Simulation summary

formula; symmetry; case; method; remark; C44 [GPa]; Poisson's ratio (Voigt–Reuss–Hill average); polycrystalline longitudinal sound velocity [km s⁻¹]; polycrystalline transverse sound velocity [km s⁻¹]; Debye temperature derived from elastic moduli [K]
W2Co8NiGa; P3m1; -; MACE-MPA-0 (machine-learned potential); -; 58.03; 0.343; 5.243; 2.562; 375.9
La3Ni2N3P2; I4/mmm; -; MACE-MPA-0 (machine-learned potential); -; 70.08; 0.255; 5.533; 3.173; 420.3
CoMn2TiO6 (cobalt manganese titanium oxide); #146; -; PET-OMat-S (machine-learned potential); -; 54.57; 0.316; 7.051; 3.659; 553.7
Nb2Ti3Mo4 intermetallic; #164; -; SevenNet-l3i5 (machine-learned potential); -; 41.34; 0.399; 5.244; 2.152; 283.7
SbScTe; #129; -; PET-OMAD-S (machine-learned potential); -; 26.46; 0.293; 4.026; 2.180; 249.2
In2Ga2PSb3; P-4m2; on the lattice of In2Al2PSb3; PET-OMat-S (machine-learned potential); -; 32.68; 0.261; 3.888; 2.213; 233.8
VCr2GaO6 (vanadium chromium gallium oxide); #146; -; CHGNet 0.3.0 (machine-learned potential); not the ground state; 59.26; 0.345; 6.668; 3.247; 498.1
ScRuNiGe2 (scandium ruthenium nickel germanide); #119; -; SevenNet-0 (machine-learned potential); -; 16.10; 0.426; 4.620; 1.656; 221.8